Calculated properties

Q: What does HISS give for wurtzite BN (sheared by +1.12% between the [1-100] and [11-20] axes)?
A: The lowest q = 0 optical phonon frequency ν$_{opt}$ (minus sign if imaginary) is 500.7 1/cm.

Q: What does PBEsol give for Ba2Cu3Se5 in Cmmm?
A: The V/N is 26.2 Å3/atom.

Task: estimate the PET-OMat-S (machine-learned potential) result for GaIr$_2$Ta in I4/mmm.
Answer: bulk elastic modulus 248 GPa

Q: What does PBEsol give for CaMgAsBr in P4/nmm (remark: without LO-TO splitting)?
A: The highest optical phonon frequency at Γ is 280 1/cm.

When unstrained O2Sn (rutile, P42/mnm) is measured, the band gap is 3.5 eV.
Task: estimate the CAM-B3LYP result for O$_2$Sn in Pbca ((001) plane strained biaxially by +1.5%) (remark: doubtful: this method may have relaxed the cell to another structure than the given one).
Answer: theoretical direct gap E$_g$,dir 5.327 eV

Task: estimate the PET-MAD-S 1.6 (machine-learned potential) result for chalcopyrite BCuSe$_2$ (-1.5% [110] uniaxial strain).
Answer: E$_{strained}$ − E$_{unstrained}$ 1.714 meV/atom and uniaxial stress (tension positive) -2.148 GPa

Task: estimate the LDA (VWN) result for AlCdLaY in F-43m.
Answer: density of states within about 0.2 eV of the Fermi energy 0.915 states/eV per atom and Fermi velocity averaged over the Fermi surface 2.725 10⁵ m/s

Task: estimate the WC result for Zn6TiO8 in Fm-3m.
Answer: V/N 10.3 Å3/atom

Task: estimate the PET-MAD-S 1.6+D3(BJ) (machine-learned potential) result for As2S2Se in R-3m.
Answer: enthalpy of formation -0.12 eV atom⁻¹

Q: What does PBEsol give for Al$_2$Cu in Cmcm?
A: The EPC constant λ is 0.439 and the electron mean free path λ (300 K) is 11.78 nm.

Q: What does HSE06 give for N$_2$VY in P6$_3$/mmc?
A: The theoretical E$_{gap}$ is 0.24 eV.

Task: estimate the HSE06 result for PtS in P42/mmc (-0.8% biaxial strain in the (110) plane).
Answer: strain along the (110) plane normal 1.312 %